DFT results

## (001) AlCu₇V₆ surface (C2/m)
RPBE results
O adsorption energy (RPBE): -0.19 eV
CO adsorption energy using the revised PBE functional of Hammer, Hansen and Nørskov: -0.72 eV
ΔE(*O) − ΔE(*CO) (GGA-RPBE): 0.53 eV

## AlOs₄Ti₂Sb (P4/mmm)
r2SCAN meta-GGA results
calculated band gap: 0.06 eV

## inverse perovskite Sr₃GeO (Pnma)
HSE06 hybrid DFT results
calculated smallest valence-to-conduction band separation at the same k-point: 0.73 eV
calculated fundamental gap including spin–orbit effects: 0.69 eV

## TaLiSiO₅ (Pnma)
r2SCAN meta-GGA results
theoretical density: 5.36 g/cm^3
energy relative to competing phases: -8 meV/atom
atomization energy per atom: 6.53 eV/atom